DFT results

At the DFT-r2SCAN level, the Mg_Ga defect near the interface of Si3N4 with the polar faces of Al0.25Ga0.75N (3.1 Å into the Al0.25Ga0.75N from interface 1, the metal face, (0001), of Al0.25Ga0.75N against Si3N4) (remark: one site in one model; shallow levels aren't counted) shows a stable charge state for E_F from E_V to E_C in Al0.25Ga0.75N of -1 e.